Simulation summary

r²SCAN gives gold-197 Mössbauer spectra of silver gold fluoride Ag5AuF8 (I-4, tetragonal) an Au quadrupole splitting of -2.31 mm/s, an EFG tensor eigenvalue Vzz for Au of -21.8 ×10²¹ V/m² and an electric field gradient asymmetry η at the gold nucleus of 0.00.
r²SCAN gives the 193Ir Mössbauer spectrum of Ti3Ir2CuGa2Al (Amm2) an Ir quadrupole splitting of 2.83 mm/s, an EFG tensor eigenvalue Vzz for Ir of 18.0 ×10²¹ V/m² and an electric field gradient asymmetry η at the iridium nucleus of 0.35.
r²SCAN predicts that the 197Au Mössbauer spectrum of K8Au6O (R-3) has an Au quadrupole splitting of -1.69 mm/s, an EFG tensor eigenvalue Vzz for Au of -15.8 ×10²¹ V/m² and an electric field gradient asymmetry η at the gold nucleus of 0.22.
r2SCAN+rVV10 predicts that iridium-193 Mössbauer spectra of BaIrBi2 intermetallic (Cmcm, orthorhombic) has an Ir quadrupole splitting of -0.50 mm/s, an EFG tensor eigenvalue Vzz for Ir of -2.89 ×10²¹ V/m² and an electric field gradient asymmetry η at the iridium nucleus of 0.83.
r²SCAN gives iridium-193 Mössbauer spectra of LaIrAl intermetallic (Pbcm, orthorhombic) an Ir quadrupole splitting of 4.33 mm/s, an EFG tensor eigenvalue Vzz for Ir of 26.8 ×10²¹ V/m² and an electric field gradient asymmetry η at the iridium nucleus of 0.55.
r2SCAN+rVV10 predicts that gold-197 Mössbauer spectra of NiAu2Bi4 intermetallic (R-3m, rhombohedral) has an Au quadrupole splitting of -0.73 mm/s, an EFG tensor eigenvalue Vzz for Au of -6.92 ×10²¹ V/m² and an electric field gradient asymmetry η at the gold nucleus of 0.00.
r²SCAN gives gold-197 Mössbauer spectra of NiPd14Au intermetallic (Amm2, orthorhombic) an Au quadrupole splitting of 0.58 mm/s, an EFG tensor eigenvalue Vzz for Au of 5.15 ×10²¹ V/m² and an electric field gradient asymmetry η at the gold nucleus of 0.61.
r²SCAN predicts that gold-197 Mössbauer spectra of cesium sodium gold oxide CsNa2AuO2 (Pnnm, orthorhombic) has an Au quadrupole splitting of -6.06 mm/s, an EFG tensor eigenvalue Vzz for Au of -57.1 ×10²¹ V/m² and an electric field gradient asymmetry η at the gold nucleus of 0.04.